Cu3Au-type TaIr3 | DFT (PBE) | total magnetic moment per atom: 0.0 μB/atom
CaMgRhH5 (P42mc) | DFT (r2SCAN) | total magnetic moment per atom: 0.0 μB/atom
NaLiWO4 (No. 24) | DFT (r2SCAN) | total magnetic moment per atom: 0.0 μB/atom
LiAc2TaO6 (No. 148) | DFT (r2SCAN) | total magnetic moment per atom: 0.0 μB/atom
CuVO3 (No. 63) | DFT (r2SCAN) | total magnetic moment per atom: 0.4 μB/atom
Be2AlCN (No. 160) | r²SCAN+rVV10 | total magnetic moment per atom: 0.0 μB/atom
zircon-type yttrium(III) phosphate | DFT (LDA) | total magnetic moment per atom: 0.0 μB/atom
LuIrC (No. 198) | DFT (PBE) | total magnetic moment per atom: 0.0 μB/atom